{"compound": "4H-SiC", "space_group": "P63mc, hexagonal", "system": "Sc atom occupying a Si lattice site complexed with a vanadium atom occupying a Si lattice site, in its lowest form at each charge", "method": "HSE06", "remark": "not checked against measurements", "formation energy change ΔE_form of the defect in charge state 0 for a -1.5% hydrostatic change in cell volume [meV]": 248, "formation energy change ΔE_form of the defect in charge state 0 for a +1.5% hydrostatic change in cell volume [meV]": -243, "ΔE_form (-2% biaxial strain, (001) plane, q = 0) [meV]": 712, "ΔE_form (+2% biaxial strain, (001) plane, q = 0) [meV]": -756, "E_form(ε = -1%) − E_form(ε = 0), uniaxial σ ∥ [100], q = 0, lowest-energy orientation [meV]": 127, "E_form(ε = +1%) − E_form(ε = 0), uniaxial σ ∥ [100], q = 0, lowest-energy orientation [meV]": -159}
{"compound": "dissociation of one CH3CH(CH2)CH3 ligand from adsorbed Al(CH3CH(CH2)CH3)3, giving Al(CH3CH(CH2)CH3)2* and CH3CH(CH2)CH3*, on Al/Sc-terminated Al3Sc(111) at a Br precoverage of 6.9 nm⁻²", "system": "2.03 nm² cell", "method": "harmonic transition-state theory on optB88-vdW//rev-vdW-DF2", "remark": "the same calculation in rev-vdW-DF2 missed its lab check on clean surfaces' barriers; may be too fast, as any rise to the separated fragments isn't counted", "log10 k_fwd (s⁻¹) at 200 °C": -0.5, "log10 k_fwd (s⁻¹) at 300 °C": 1.6, "log10 k_fwd (s⁻¹) at 400 °C": 3.0, "log10(reaction probability per collision from the gas) at 300 °C, site blocking by the layer ignored": -7.7}
{"compound": "Bi-substituted Si3Ge (P-4m2, 0.521% of Si atoms replaced, dopant density 1.9×10²⁰ cm⁻³)", "system": "ordered alloy, periodic array of neutral dopants, site beside 2 Si and 2 Ge, at the undoped r2SCAN lattice, site symmetry mm2, no spin-orbit coupling", "method": "LAK on r2SCAN geometries", "remark": "not checked against measurements; another form is close in energy, and other methods may prefer it", "VBM energy of the doped crystal relative to the pristine VBM, after alignment at the host cores [eV]": -0.006, "valence-band-edge spectral weight after doping [%]": 99, "atom-projected weight of Bi at the valence band edge EV [%]": 0.5, "conduction-band shift ΔEc relative to the undoped crystal, aligned at the host cores [eV]": -0.017, "spectral weight retained by the conduction band edge [%]": 100, "bismuth character of the conduction band edge [%]": 0.6}
{"compound": "monoclinic ZrO2", "space_group": "P21/c", "system": "Ge on Zr's site next to Mg on Zr's site, charge -1, spin 1/2, about C1 symmetry, nucleus: Zr with 7 O at 2.04 to 2.29 Å, 6.69 Å from the atom with the most spin", "method": "PBEsol on HSE06 geometries", "remark": "this charge is never the stable one; the isotropic part is numerically unsure by about 3 MHz; the isotropic part lacks core polarization", "isotropic component of the ⁹¹Zr hyperfine tensor [MHz]": -1.53}
{"compound": "antipolar orthorhombic (Pbca) Hf0.5Zr0.5O2 with S on 1.56% of the anion sites", "system": "stress-free, one quasi-random Hf16Zr16O63S cell", "method": "LDA", "remark": "not checked against measurements", "energy referenced to the polar Pca21 structure [meV per formula unit]": -17.6}
{"compound": "NaCl-type CaO with 2 Ba substituted for Ca per 16 formula units", "system": "one quasi-random cell, stress-free", "method": "HSE06 on r2SCAN+rVV10 geometries", "remark": "not checked against measurements", "excess energy relative to 0.875 rock-salt CaO and 0.125 rock-salt BaO [meV per formula unit]": 114.9}
{"compound": "B1 MgO", "system": "Hg(Mg) center, charge +1, spin 1/2, about D4h symmetry, nucleus: O with 5 Mg at 1.99 to 2.12 Å and 1 Hg at 2.29 Å, 2.29 Å from the atom with the most spin, mean of 2 alike", "method": "HSE06", "a_iso(¹⁷O) [MHz]": 11.5, "¹⁷O anisotropic hfi parameter (A∥ − a)/2 [MHz]": 2.10, "¹⁷O NQCC [MHz]": -1.05, "EFG asymmetry parameter η": 0.00, "net spin within the atom's Voronoi cell [electrons]": -0.017, "atomic s spin population ρs (PAW sphere) [electrons]": -0.001}
{"compound": "H/Si(100)-(2×1) (two H per dimer, one on each atom)", "system": "one impact of a neutral 50 eV Ar atom, incident at 55° from the normal, on a line that passes 1.07 Å from H 1.4 Å above the top and 1.85 Å from Si at the top, slab at 0 K, depths below the host's highest atom, negative above it", "method": "r2SCAN molecular dynamics", "remark": "one trajectory, not a mean", "instantaneous slab kinetic energy (t = 0.8 fs) [eV]": 0.00, "instantaneous slab kinetic energy (t = 5 fs) [eV]": 0.00, "instantaneous slab kinetic energy (t = 9.2 fs) [eV]": 0.05, "instantaneous slab kinetic energy (t = 13.5 fs) [eV]": 0.60, "instantaneous slab kinetic energy (t = 18.2 fs) [eV]": 2.36, "instantaneous slab kinetic energy (t = 23.1 fs) [eV]": 1.45}
{"compound": "substrate-free HfO2 film 6 cation layers thick, cut parallel to the (001) plane of the monoclinic P21/c crystal", "system": "2×1 cell, bare, doped with 2 Dy for Hf and 1 O vacancy per 53 Å² cell, dopants in the outermost cation layer", "method": "r2SCAN+rVV10", "remark": "not checked against measurements", "average effective coordination number of Dy": 4.7, "mean distance from Dy to its bonded neighbours [Å]": 2.212, "⟨q_Bader⟩ of Dy [e]": 2.08, "nearest-neighbor Dy–Dy distance [Å]": 4.12, "shortest Dy–V_O distance [Å]": 2.26, "avg. bond-vector change (far from dopants) [Å]": 0.02}
{"compound": "Hf(CH3OH)(MeCp)2(NH2) adsorbed on Hf/N-terminated HfN(100)", "method": "rev-vdW-DF2", "remark": "this method missed its lab check; some starts fell apart, so it may be short-lived", "formation energy w.r.t. Hf(s) + CH4(g) + H2O(g) + NH3(g) + H2(g) [eV]": 8.98}
{"compound": "Cl occupying the oxygen site in amorphous 3:1:1 In-Ga-Zn oxide", "system": "at an O site originally bonded to In at 2.06 Å, In at 2.06 Å, In at 2.17 Å", "method": "HSE06 (relaxed in HSE06)", "remark": "a learned potential made the glass; not checked against measurements; one site in one model; one of its charges may have a lower form; includes a lasting rearrangement of the glass", "(1+/1-) defect level below the bottom of the conduction band [eV]": -0.66}
{"compound": "Al(CH3)2Cl(a) → Al(CH3)Cl(a) + CH3(a) on Al-terminated Al3Ta(110) with 8.6 adsorbed CH3 per nm²", "system": "1.4 nm² cell", "method": "rev-vdW-DF2", "remark": "this method missed its lab check on clean surfaces' barriers; the layer has a lower arrangement that the search missed; the layer rearranges into a higher form than its reference, and a lower one may exist", "activation energy from the adsorbed reactant [eV]": 2.90, "Ea,app (from the gas-phase reactant) [eV]": 2.35}
{"compound": "amorphous form of Al2O3", "method": "PBEsol on r2SCAN+rVV10 cells", "remark": "a learned potential made the glass", "calculated HOMO–LUMO gap including tail states [eV]": 3.70}
{"compound": "clean Cu(110)", "system": "ordered monolayer of the phosphonic acid C8H19O3P (R-PO(OH)2 → RPO3H* + ½ H2, R = octyl), 4.46 molecules per nm², 2 per cell", "method": "r2SCAN+rVV10 on rev-vdW-DF2 geometries", "remark": "not checked against measurements; a thicker slab binds a little more weakly", "reaction energy per molecule relative to the uncoated surface and gas-phase molecules (negative = favorable) [eV]": -2.98}
{"compound": "cubic Y2O3", "system": "Bi(Y) center, in its lowest form at each charge", "method": "r²SCAN", "remark": "not checked against measurements", "lowest of the three principal elastic dipole components, charge -2, Fermi level pinned to the VBM (positive = lattice dilation) [eV]": 13.6, "middle of the three eigenvalues of the elastic dipole P, charge state q = -2, Fermi level pinned at the VBM, P > 0 for expansion [eV]": 15.8, "largest principal value of the elastic dipole tensor in charge state -2 with the Fermi level at the VBM (positive for lattice expansion) [eV]": 16.8}
{"compound": "HfSiO4", "space_group": "I41/amd, tetragonal", "system": "P(Si)-V(Hf) associate, charge 0, spin 1/2, about C1 symmetry, nucleus: O with 1 Si at 1.70 Å and 1 Hf at 2.36 Å, with the most spin", "method": "r2SCAN on HSE06 geometries", "remark": "this charge is never the stable one; in a test radical the isotropic part was over 25% off the all-electron value", "a_iso(¹⁷O) [MHz]": -87.9, "¹⁷O anisotropic hfi parameter (A∥ − a)/2 [MHz]": -121}